DFT results

Compound, Space group, System, Method, Remark, Result
Sr₃MnN₃, "P6₃/m, No. 176", -, DFT-r2SCAN, -, heat of formation -0.9 eV atom⁻¹
RhSn₇W₈O₃₂, "C2, No. 5", -, DFT-r2SCAN, -, heat of formation -1.9 eV atom⁻¹
SrNi₂Ge₂, "I4/mmm, No. 139", (103) surface plane, DFT-r2SCAN, -, adsorption energy E_ads of O at the r2SCAN level -0.86 eV; adsorption energy E_ads of N at the r2SCAN level 0.45 eV; difference in adsorption energies (N minus O) at the r²SCAN level 1.313 eV
Be₃₂Se₃₁I, "P4̄3m, No. 215", -, DFT-r2SCAN, -, cell volume per atom 17 Å³/atom
AgC₂O₂, "P2₁/c, No. 14", -, DFT-r2SCAN, -, ion-clamped dielectric constant (r²SCAN) 4.25
AuPO₄, "C2/c, No. 15", (111̄) surface plane, "HSE06, as a correction to r²SCAN+rVV10", -, HSE06 ionisation potential (IP) 8.99 eV; HSE06 electron affinity of the most stable surface 5.33 eV
NpNbO₄, "C2/c, No. 15", -, "r²SCAN, with HSE06's ε∞", -, ε(0) 24
DyFeSi, "P4/nmm, No. 129", -, DFT-r2SCAN, -, cell volume per atom 18 Å³/atom
ordered In₀.₅Al₀.₅N, "I4̄2d, No. 122", (110) surface plane, DFT-r2SCAN, "on (110), next to In and N", r²SCAN co-adsorption energy of adjacent H₂ fragments -1.66 eV
Ta₅Ga₂C₃, "R3̄m, No. 166", (011̄8) surface plane, DFT-r2SCAN, -, E_surf 2.4 J m-2
ScTi₄N₆, "Cmcm, No. 63", V as a dilute alloying solute, DFT-r2SCAN, -, solution energy of V -2.51 eV; heat of solution of vanadium at its solubility limit 0.20 eV; misfit volume of V -1.7 Å³
W, Im-3m, dilute Bi solute, DFT-r2SCAN, -, enthalpy of solution of Bi substituting for W 3.93 eV; solution energy of Bi on the W site at saturation 3.93 eV; change in supercell volume on replacing one tungsten atom with bismuth 6.3 Å³
φ-Mn₃Al₁₀, -, -, DFT-r2SCAN, -, rms Fermi velocity 2.80 10⁵ m/s
LiCu2TaSe4, P-42m, -, DFT-r2SCAN, -, heat of formation -0.8 eV atom⁻¹
ScPt₂, "I4₁/amd, No. 141", -, DFT-r2SCAN, -, shear modulus 83 GPa; elastic modulus 217 GPa
CuAsTe, "Pnma, No. 62", -, DFT-r2SCAN, -, cell volume per atom 25 Å³/atom